{"formula": "Sn₃In₂Ba", "sg": "C2/m, No. 12", "xc": "DFT-r2SCAN", "absorption of a small sphere in water (400 to 700 nm) [μm²/μm³]": 11, "absorption of a small sphere in water (700 to 1350 nm) [μm²/μm³]": 2.9}